We ran phonons alone in r2SCAN, at 300 K on alpha-lanthanum dicarbide and found that its r2SCAN electron mean free path at 300 K, including any spin-orbit correction is 8.5 nm and its phonon-limited electrical resistivity at 300 K is 16.03 μΩ-cm.
When Zr<sub>3</sub>GeN<sub>2</sub> (P6<sub>3</sub>/mmc, No. 194) is calculated with phonons alone in r2SCAN, at 300 K, the r2SCAN electron mean free path at 300 K, including any spin-orbit correction is 4.7 nm and the phonon-limited electrical resistivity at 300 K is 37.11 μΩ-cm.
When AgPdHf<sub>4</sub> (P4/mmm, No. 123) is calculated with the Boltzmann equation for a metal (on r2SCAN's electron-phonon coupling, with PBEsol's spin-orbit correction), the r2SCAN electron mean free path at 300 K, including any spin-orbit correction is 6.8 nm, the phonon-limited electrical resistivity at 300 K is 35.20 μΩ-cm, the 300 K resistivity of 8-nm-wide square nanowires from r2SCAN, corrected for spin-orbit interaction where applicable is 46.7 μΩ-cm, the Drude relaxation time at 300 K (r2SCAN, with any spin-orbit correction) is 10.9 fs, the resistivity anisotropy ρ<sub>max</sub>/ρ<sub>min</sub> (r2SCAN, with any spin-orbit correction) is 2.20 and the minimum over directions of the phonon-limited resistivity ρ at 300 K (r2SCAN, with SOC correction if any) is 28.80 μΩ-cm.
When PtMg<sub>2</sub>Si (P6<sub>3</sub>/mmc, No. 194) is calculated with the Boltzmann equation for a metal (on r2SCAN's electron-phonon coupling, with PBEsol's spin-orbit correction), the r2SCAN electron mean free path at 300 K, including any spin-orbit correction is 16.1 nm, the intrinsic (phonon-limited) resistivity ρ<sub>e</sub>-ph at T = 300 K (r²SCAN plus SOC correction, if any) is 13.66 μΩ-cm, the 300 K resistivity of 8-nm-wide square nanowires from r2SCAN, corrected for spin-orbit interaction where applicable is 21.1 μΩ-cm, the Drude relaxation time at 300 K (r2SCAN, with any spin-orbit correction) is 19.1 fs, the maximum-to-minimum directional resistivity ratio is 10.23 and the lowest principal resistivity ρ<sub>min</sub> at 300 K (phonon scattering only) is 9.55 μΩ-cm.